According to r²SCAN, KLiNpF6 (space group #163) has a saturation magnetization of 0.23 T.
At the r²SCAN level, Ca3Au3Al (space group C2/m) shows a hyperbolic bandwidth of 0.00 eV and an interband ε2 averaged over 800–2500 nm of 40.
At the r²SCAN level, BaAgAuIn (space group #160) shows a Drude plasma frequency of 4.93 eV, an RMS Fermi velocity of 7.11 ×10⁵ m/s, a ρ0 × λ of 16.2 ×10⁻¹⁶ Ω m², a smallest principal plasma frequency of 2.09 eV, an ωp,max of 5.86 eV and a resistivity scaling figure of merit ρλ for the best axis of 11.9 ×10⁻¹⁶ Ω m².
At the r2SCAN+U level, Mn3Fe2W(PO4)6 (space group #1) shows a saturation magnetization of 0.34 T.
At the r²SCAN level, ScMoO4F (space group #12) shows an electron effective mass along [010] of 1.1 m_0 and an electron effective mass along a of 1.4 m_0.
At the r²SCAN level, Cr3RuIr4 (space group Pmma) shows a Cr 3d PDOS per atom integrated over occupied states of 5.0, a centre of gravity of the occupied Cr 3d states with respect to the Fermi energy of -2.15 eV, a Ru 4d PDOS per atom integrated over occupied states of 7.2, a centre of gravity of the occupied Ru 4d states with respect to the Fermi energy of -3.25 eV, an Ir 5d PDOS per atom integrated over occupied states of 7.9 and a centre of gravity of the occupied Ir 5d states with respect to the Fermi energy of -3.48 eV.
At the HSE level, C8H16Cl3N4S2Sb (space group #2) shows a theoretical band gap Eg of 3.8 eV.
According to r²SCAN, SrAuZn2Si (space group #107) has a real relative permittivity (n² − k²) at 633 nm of 7.7 and an imaginary part of the dielectric function at 633 nm of 19.